DFT results

* Si dangling bond (backed by three O) with added S near the interface of SiO2 on Si0.75Ge0.25(001) strained to Si, distance from interface 2 into the amorphous SiO2: 3.6 Å: HSE (remark: one site in one model; a lower structure may be missing; this method missed its lab check) E(0/-1) − EV, with EV of Si0.75Ge0.25 0.02 eV